Simulation summary

Within r2SCAN, a substitutional gold impurity at the platinum site (site 2 of 2) in D0a NbPt₃ (1 in 24) is found to have a density of states within about 0.4 eV of the Fermi level of 0.536 states/eV per atom.

Within LDA, a (110) slab of Au1 Hf4 Ir1 in P4/mmm, No. 123 (9.1 Å film) is found to have a work function of 3.69 eV.

A (11-20) slab of Al1 Au1 Nb1 in P-6m2, No. 187 (13.1 Å film) was studied in HSE06, where its calculated band gap equals 0.00 eV.

A substitutional carbon impurity at the nitrogen site (site 1 of 3) in Al2 Ga3 In1 N6 in C2, No. 5 (1 in 18) was studied in HSE06 (remark: doubtful), where its calculated widest gap near the Fermi level equals 1.402 eV.

The (100) surface of W5Ag2 in C2/m (9.2 Å film) was studied in SG4, where its work function equals 4.34 eV.

A (10-10) slab of Ga2 Ni3 Sc1 in P6₃/mmc, No. 194 (7.0 Å film) was studied in HSE06, where its density of states within about 0.2 eV of the Fermi level equals 0.551 states/eV per atom.

Within LDA, HT-TiPtGe (remark: doubtful: it includes the strain energy of another functional's geometry) is found to have a formation energy of -0.85 eV per atom.

Au1 S3 Th1 Tl1 in Cmcm, No. 63 was studied in PBEsol, where its formation energy equals -1.10 eV per atom.

Within PBEsol, Li3 N1 O8 Ta3 in P1, No. 1 (middle pair) (remark: doubtful: the reference from which the result counts may be unsound) is found to have an interaction energy of the pair (negative for attraction) of -1.520 eV.

Within r2SCAN, a substitutional indium impurity at the palladium site in Al6 Ca1 Pd1 in P4/mmm, No. 123 (1 in 4) is found to have a density of states within about 0.4 eV of the Fermi level of 0.236 states/eV per atom.

Within rev-vdW-DF2, Au3Sb2 in P21/c is found to have a density of states within about 0.4 eV of the Fermi level of 0.353 states/eV per atom.

Within r2SCAN+SOC, a (100) slab of ThSi2-type uranium disilicide (5.8 Å film) is found to have a density of states within about 0.2 eV of the Fermi level of 2.584 states/eV per atom.